Simulation summary

BiSbSr2Zn [Pmmn] by DFT-PBEsol => volume per atom 32 Å³/atom